Simulation summary

Calculations on the F interstitial paired with a P substitutional on N in hexagonal GaN (charge 0, spin 1/2, about Cs symmetry, nucleus: Ga with 4 N at 1.96 to 1.98 Å, 3.18 Å from the atom with the most spin) with PBEsol on HSE06 geometries (remark: this charge is never the stable one; rough, as it's sensitive to the k-mesh; the isotropic part lacks core polarization) yield an A_iso(⁶⁹Ga) of -4.49 MHz and a Ga-69 dipolar hyperfine constant A_dip (A∥ = A_iso + 2A_dip) of 0.35 MHz. Calculations on C on O's site next to N on O's site in beta-Ga2O3 (space group C2/m) (charge 0, spin 1/2, on the O site with 3 Ga at a mean 1.87 Å and the O site with 3 Ga at a mean 1.87 Å, about Cs symmetry, nucleus: Ga with 3 O at 1.83 to 1.86 Å and 1 C at 2.05 Å, 2.05 Å from the atom with the most spin, mean of 2 alike) with DD-PBE0 on HSE06 geometries (remark: this charge is never the stable one; the isotropic part lacks core polarization) yield an A_iso(⁶⁹Ga) of 410 MHz and a Ga-69 dipolar hyperfine constant A_dip (A∥ = A_iso + 2A_dip) of 35.2 MHz. Calculations on interstitial O in InGaZnO4 (space group P2/m) (Ga and Zn ordered in rows, charge -1, spin 1/2, about Cs symmetry, nucleus: Ga with 5 O at 1.82 to 2.09 Å, 3.35 Å from the atom with the most spin) with DD-PBE0 on HSE06 geometries (remark: this charge is never the stable one; the state is in doubt; the isotropic part lacks core polarization) yield an A_iso(⁶⁹Ga) of -59.3 MHz and a Ga-69 dipolar hyperfine constant A_dip (A∥ = A_iso + 2A_dip) of 2.69 MHz. Calculations on the H interstitial paired with an As vacancy defect in zincblende GaAs (charge -1, spin 1/2, about C1 symmetry, nucleus: Ga with 3 As at 2.49 to 2.67 Å, 1 Ga at 2.73 Å and 1 H at 2.77 Å, 3.62 Å from the atom with the most spin) with r2SCAN on HSE06 geometries (remark: this charge is never the stable one; rough, as it's sensitive to the k-mesh; the isotropic part lacks core polarization; in a test radical the isotropic part was over 25% off the all-electron value) yield an A_iso(⁶⁹Ga) of 323 MHz and a Ga-69 dipolar hyperfine constant A_dip (A∥ = A_iso + 2A_dip) of 6.62 MHz.